| Formula | Method | Energy referenced to the starting point [eV] |
|---|---|---|
| Si: silicon with 1 B, 1 O and 1 H added, and 2 Si removed, structure 918eb6 | PBEsol | -0.09 |
| HfO2: monoclinic HfO2 with 2 N and 1 Si added, and 1 Hf and 1 O removed, structure c6c796 | PBEsol | -0.20 |
| ZrO2: monoclinic ZrO2 with 2 H added, structure 44ce44 | PBEsol | -1.17 |
| SiO2: α-quartz with 1 B, 1 Na and 1 H added, and 1 O removed, in charge state +2, structure 3ea1fd | r2SCAN | -0.30 |